formula	space group	system	theory	remark	substitution energy [eV]
MgZnGaAl₂	I4mm, #107	indium at the aluminum position, on 1 of 10 sublattice sites	AM05	doubtful: it includes the strain energy of another functional's geometry	0.36
α-B	-	substitutional germanium (6-fold site), on 1 of 48 sublattice sites	r2SCAN+rVV10	-	4.59
CuIrS₂	P2₁/m, #11	platinum at the iridium position, on 1 of 8 sublattice sites	r2SCAN+D3(BJ)-ATM	-	0.79
SrIr₂P₂	P3₂, #145	platinum at the iridium position (site 2 of 2), on 1 of 18 sublattice sites	r2SCAN+rVV10	-	0.38
MnAu₂Ag	I-4m2, #119	nickel at the silver position, on 1 of 9 sublattice sites	DFT (LDA)	doubtful: it includes the strain energy of another functional's geometry	0.03
rock-salt ZnO	Fm-3m	Se substituting for O, 1 in 27	DFT (LDA)	doubtful: it includes the strain energy of another functional's geometry	4.51
CsVN₂	Fd-3m, #227	zirconium at the vanadium position, on 1 of 8 sublattice sites	DFT (PBEsol)	-	0.66
delafossite YCuO2	R-3m	Pb substituting for Y, 1 in 7	hybrid DFT (HSE06)	doubtful: it includes the strain energy of another functional's geometry	8.06
Bi3GaO6	P21/c	N substituting for O (site 2 of 3), 1 in 24	SevenNet-l3i5 (machine-learned potential)	-	3.90
CsNa₂As	Pmmn, #59	cadmium at the sodium position, on 1 of 16 sublattice sites	hybrid DFT (HSE06)	-	0.69
Ga₅Al₂As₇	Imm2, #44	zinc at the gallium position (site 3 of 3), on 1 of 10 sublattice sites	PET-OMat-S (machine-learned potential)	-	0.49
MgZrIn₆	P4/mmm, #123	copper at the magnesium position, on 1 of 4 sublattice sites	hybrid DFT (HSE06)	-	0.67
Cu₂ZnSnS₄	I-42m, #121	selenium at the tin position, on 1 of 4 sublattice sites	optPBE-vdW	doubtful: it includes the strain energy of another functional's geometry	2.45
Ba2BiSbO6	C2/m	Hf substituting for Bi, 1 in 4	hybrid DFT (HSE06)	doubtful: it includes the strain energy of another functional's geometry	-5.74
Ag4Al3	I4mm	Si substituting for Al (site 1 of 3), 1 in 15	mBEEF	doubtful: it includes the strain energy of another functional's geometry	0.89
Zn₄SSe₂Te	Amm2, #38	indium at the zinc position (next to 2 Se and 2 Te), on 1 of 16 sublattice sites	r2SCAN+D3(BJ)-ATM+SOC	doubtful: it includes the strain energy of another functional's geometry	1.80